{"formula": "Cd2Zn3S3Se2", "sg": "R3m", "xc": "LDA", "cell volume per atom [Å^3/atom]": 22.1}
{"formula": "Ga5As4Sb", "sg": "Cm", "xc": "PBEsol", "cell volume per atom [Å^3/atom]": 24.1}
{"formula": "HfZrO2", "sg": "P321", "xc": "CHGNet 0.3.0 (machine-learned potential)", "cell volume per atom [Å^3/atom]": 13.1}
{"formula": "yttrium oxide iodide", "sg": "P4/nmm", "xc": "PBE+D3(BJ)", "cell volume per atom [Å^3/atom]": 23.2}